Crystal; Functional; Remark; log10 k_f(200 °C) in s⁻¹; log10 k_f(300 °C) in s⁻¹; log10 k_f(400 °C) in s⁻¹; Common logarithm of the rate constant of the back reaction in s⁻¹ per site, at 300 °C and unit coverages
bond scission of adsorbed CHOH that gives HCO* and H* on ruthenium (10-11); harmonic transition-state theory on r2SCAN+rVV10//rev-vdW-DF2; the same calculation in rev-vdW-DF2 missed its lab check on barriers; 7.9; 8.9; 9.6; -1.7